DFT results

Sn3Pt2 (P63/mmc)
functional: r²SCAN+rVV10
computed band gap: 0.00 eV

Zn3CaSe3Te (R3m)
functional: GW (G₀W₀@r²SCAN)
computed band gap: 2.07 eV